Crystal	Space group	Theory	Result
CuSn4S8	F-43m, #216	r2SCAN	interband ε2 (0.5 eV) 0.74; interband ε2 (0.75 eV) 0.71; interband ε2 (1 eV) 0.04; interband ε2 (1.25 eV) 0.01; interband ε2 (1.5 eV) 0.85; interband ε2 (2 eV) 2.5
La	P6/mmm	r2SCAN	interband ε2 (0.5 eV) 84; interband ε2 (0.75 eV) 69; interband ε2 (1 eV) 55; interband ε2 (1.25 eV) 42; interband ε2 (1.5 eV) 29; interband ε2 (2 eV) 24
Sr2CuAu6Sn	C2/m, #12	r2SCAN	interband ε2 (3 eV) 6.6; interband ε2 (5 eV) 4.3
NbGa2	Pnma, #62	r2SCAN	interband ε2 (0.5 eV) 30; interband ε2 (0.75 eV) 35; interband ε2 (1 eV) 34; interband ε2 (1.25 eV) 26; interband ε2 (1.5 eV) 23; interband ε2 (2 eV) 22
ScZrPtCu	F-43m, #216	r2SCAN	interband ε2 (0.5 eV) 112; interband ε2 (0.75 eV) 48; interband ε2 (1 eV) 43; interband ε2 (1.25 eV) 20; interband ε2 (1.5 eV) 12; interband ε2 (2 eV) 6.9
Ti4GaGeN2	P-6m2, #187	r2SCAN	interband ε2 (3 eV) 12; interband ε2 (5 eV) 9.7
ZrAl2	P63/mmc	r2SCAN	interband ε2 (0.5 eV) 62; interband ε2 (0.75 eV) 44; interband ε2 (1 eV) 40; interband ε2 (1.25 eV) 33; interband ε2 (1.5 eV) 32; interband ε2 (2 eV) 27
La2YMg6	P6/mmm, #191	r2SCAN	interband ε2 (3 eV) 7.4; interband ε2 (5 eV) 4.7
Ba2GaN	Pnma, #62	r2SCAN+rVV10	interband ε2 (0.5 eV) 42; interband ε2 (0.75 eV) 24; interband ε2 (1 eV) 15; interband ε2 (1.25 eV) 5.6; interband ε2 (1.5 eV) 3.2; interband ε2 (2 eV) 6.4
Ni3Sn	P63/mmc	r2SCAN	interband ε2 (3 eV) 7.0; interband ε2 (5 eV) 11
TiFeIr2	P4/mmm	r2SCAN	interband ε2 (0.5 eV) 42; interband ε2 (0.75 eV) 50; interband ε2 (1 eV) 42; interband ε2 (1.25 eV) 30; interband ε2 (1.5 eV) 28; interband ε2 (2 eV) 31
Au4Ga2Bi3	C2/m, #12	r2SCAN	interband ε2 (0.5 eV) 135; interband ε2 (0.75 eV) 87; interband ε2 (1 eV) 58; interband ε2 (1.25 eV) 45; interband ε2 (1.5 eV) 35; interband ε2 (2 eV) 27
MgPd3Au	C2/c, #15	r2SCAN	interband ε2 (0.5 eV) 53; interband ε2 (0.75 eV) 36; interband ε2 (1 eV) 33; interband ε2 (1.25 eV) 28; interband ε2 (1.5 eV) 24; interband ε2 (2 eV) 18
Pt7Ge2B2	Cmmm, #65	r2SCAN	interband ε2 (0.5 eV) 44; interband ε2 (0.75 eV) 38; interband ε2 (1 eV) 38; interband ε2 (1.25 eV) 38; interband ε2 (1.5 eV) 30; interband ε2 (2 eV) 25
VIrGe	P-6m2, #187	r2SCAN	interband ε2 (0.5 eV) 25; interband ε2 (0.75 eV) 23; interband ε2 (1 eV) 32; interband ε2 (1.25 eV) 32; interband ε2 (1.5 eV) 22; interband ε2 (2 eV) 23
La2RuPt3Si4	P-4m2	r2SCAN	interband ε2 (3 eV) 14; interband ε2 (5 eV) 9.1
Sr2Au	Pnnm, #58	r2SCAN	interband ε2 (3 eV) 1.6; interband ε2 (5 eV) 2.5
Ca2NiCuP2	P-6m2, #187	r2SCAN	interband ε2 (3 eV) 7.7; interband ε2 (5 eV) 6.7
Ni4CuZn3	R-3m, #166	r2SCAN	interband ε2 (0.5 eV) 48; interband ε2 (0.75 eV) 36; interband ε2 (1 eV) 26; interband ε2 (1.25 eV) 31; interband ε2 (1.5 eV) 25; interband ε2 (2 eV) 14
Ti8Zn2C3N3	P-3m1, #164	r2SCAN	interband ε2 (3 eV) 13; interband ε2 (5 eV) 11
La2TiPd3Ge4	P-4m2	r2SCAN	interband ε2 (0.5 eV) 37; interband ε2 (0.75 eV) 31; interband ε2 (1 eV) 27; interband ε2 (1.25 eV) 27; interband ε2 (1.5 eV) 26; interband ε2 (2 eV) 18
ThIrSi3	I4mm	r2SCAN	interband ε2 (0.5 eV) 41; interband ε2 (0.75 eV) 26; interband ε2 (1 eV) 22; interband ε2 (1.25 eV) 17; interband ε2 (1.5 eV) 22; interband ε2 (2 eV) 22
Mg5Tl2	Ibam, #72	r2SCAN	interband ε2 (3 eV) 9.8; interband ε2 (5 eV) 1.7
CaGa4	I4/mmm	r2SCAN	interband ε2 (0.5 eV) 48; interband ε2 (0.75 eV) 22; interband ε2 (1 eV) 17; interband ε2 (1.25 eV) 16; interband ε2 (1.5 eV) 23; interband ε2 (2 eV) 31
LiSr2Pt4Si3	P-4m2	r2SCAN	interband ε2 (0.5 eV) 80; interband ε2 (0.75 eV) 42; interband ε2 (1 eV) 32; interband ε2 (1.25 eV) 20; interband ε2 (1.5 eV) 20; interband ε2 (2 eV) 9.2
Sr2Pd6SiSb	C2/m, #12	r2SCAN	interband ε2 (0.5 eV) 52; interband ε2 (0.75 eV) 33; interband ε2 (1 eV) 20; interband ε2 (1.25 eV) 17; interband ε2 (1.5 eV) 15; interband ε2 (2 eV) 16
BaSn6Bi2	C2/m, #12	r2SCAN+rVV10	interband ε2 (3 eV) 15; interband ε2 (5 eV) 5.0
MgIn2As2	P6_3/mmc, #194	r2SCAN	interband ε2 (0.5 eV) 0.37; interband ε2 (0.75 eV) 0.37; interband ε2 (1 eV) 0.34; interband ε2 (1.25 eV) 0.81; interband ε2 (1.5 eV) 2.4; interband ε2 (2 eV) 8.2
Ca2IrB	R3m, #160	r2SCAN+rVV10	interband ε2 (3 eV) 7.0; interband ε2 (5 eV) 2.9
CrFeNi2	P4/mmm	r2SCAN	interband ε2 (0.5 eV) 44; interband ε2 (0.75 eV) 30; interband ε2 (1 eV) 41; interband ε2 (1.25 eV) 49; interband ε2 (1.5 eV) 50; interband ε2 (2 eV) 46
CeZnGa	P63/mmc	r2SCAN	interband ε2 (3 eV) 9.3; interband ε2 (5 eV) 11
TiVPd	P4/nmm	r2SCAN	interband ε2 (0.5 eV) 63; interband ε2 (0.75 eV) 48; interband ε2 (1 eV) 42; interband ε2 (1.25 eV) 34; interband ε2 (1.5 eV) 26; interband ε2 (2 eV) 26